Q: What does DFT-HSE06 give for the (11-20) surface of Sc4PtNi3 (space group No. 166) (4.5 Å film)?
A: The work function is 3.21 eV.

Q: What does DFT-r2SCAN give for a thin (100)-oriented layer of La2Rh2Bi (about 8 Å thick (on the ordered crystal's own axes))?
A: The work function is 2.82 eV.